[PBE+D3(BJ)] WTiMo₂Te₈ (space group Pm): theoretical energy band gap = 0.0 eV
[LAK] CsRbPt₃S₄ (space group Cmcm): theoretical energy band gap = 1.8 eV
[LDA] ordered WSnS₁.₅Se₂.₅ (space group P3m1), at 2 GPa: theoretical energy band gap = 0.0 eV
[r2SCAN+rVV10] TiS₂ (space group P3̄m1), +3% biaxial strain in the (0001) plane, other dimensions held: theoretical energy band gap = 0.3 eV [experiment: unstrained TiS2 (C6 (CdI2 type), P-3m1): optical gap = 0.7 eV (298 K, near-stoichiometric, slightly Ti-rich)]